Formula	Symmetry	Case	Theory	Result
trigonal MnVAs₂	P3̄m1	with the lattice vectors of MnVSb₂	DFT-r2SCAN	net moment 1.5 μB per atom
SnSi3	P3m1	+1.6% uniaxial strain along [11-20]	PET-OMAD-S (machine-learned potential)	volume 23 Å³ per atom